First-principles data

* Fe2CoNi5 [Pbam]: r²SCAN net spin moment 1.41 Bohr magnetons per atom
* KCr3Se3 [P63/m]: r²SCAN net spin moment 0.00 Bohr magnetons per atom